Simulation summary

crystal; space group; method; result
Y₂MnFeO₆ (yttrium manganese iron oxide); P2₁/c; Boltzmann equation in r2SCAN+U; "relative contribution of phonon coherences to the lattice thermal conductivity at 300 K (BTE, r2SCAN+U) 14.99 %; average phonon linewidth-to-frequency ratio at 300 K from the Boltzmann transport equation with r2SCAN+U 2.88 %"
Sr₂Co(SO₃)₃; P-1; Boltzmann equation in r2SCAN+U; "relative contribution of phonon coherences to the lattice thermal conductivity at 300 K (BTE, r2SCAN+U) 26.96 %; mean fractional phonon linewidth ⟨Γ/ω⟩ at T = 300 K from r²SCAN+U 4.0 %"